Computed values

1. Cu2HfO3 (C2/m): r2SCAN meta-GGA calculated Eg^dir 1.30 eV